DFT results

With r2SCAN, we obtain for GeSc2 (space group No. 63) a calculated band gap of 0.00 eV.

Calculations on BiRuO4 (space group P21) with HSE06 yield a calculated band gap of 1.45 eV.

Calculations on CoMo2Nb2S8 (space group No. 44) with r²SCAN+rVV10 yield an energy of formation of -1.00 eV/atom.

Calculations on Fe6Ga6Lu (space group No. 71) with r2SCAN yield a shear modulus of 73 GPa and a Young's modulus of 185 GPa.

With r2SCAN, we obtain for Al3Er2N5 (space group No. 166) an energy of formation of -1.44 eV/atom.

With r2SCAN, we obtain for CaO12PtW3 (space group No. 148) an energy of formation of -2.11 eV/atom.

With r²SCAN+rVV10, we obtain for BeRbSb (space group No. 194) a volume of 29.3 Å³/atom.

Calculations on MgCu3ZnSi (space group R3m) with r2SCAN yield a net moment of 0.00 μB/atom.

With r2SCAN, we obtain for the (10-10) surface of BaCO3 (space group P-62m) a surface energy of 0.20 J/m2.

Calculations on O6Ru2Zr (space group No. 58) with r2SCAN yield a volume of 11.4 Å³/atom.

With r²SCAN+rVV10, we obtain for Ru2WO7 (space group P21) a volume of 11.0 Å³/atom.

Calculations on FeRuSiTa (space group No. 216) with r2SCAN yield a largest atomic moment of 1.77 μB, a magnetisation of 0.00 T, a size of the spin polarisation at Fermi level of 0.00 % and a lead of parallel spins over the best other order of -105 meV per magnetic atom.

Calculations on a (11-23) slab of Fe5Mn (space group No. 186) with r2SCAN yield a surface energy of 2.05 J/m2.

Calculations on VBe3 (space group Pm-3m) with r2SCAN yield a density of 3.43 g/cm³, an energy above competing phases of 96 meV/atom, a cohesive energy of 4.14 eV/atom and a states at Fermi level of 0.33 per eV per atom.

With the filling of voids (a learned potential's choice of filling), we obtain for V5O6 (space group Fddd) (element: Li) a Li atoms taken up per formula unit of 1.

With r2SCAN, we obtain for B24CoFe11 (space group No. 36) a calculated band gap of 0.00 eV.